DFT results

Mg2 Pd4 Sn3 [No. 12] / SevenNet-l3i5 (machine-learned potential) / volume 18.9 Å^3/atom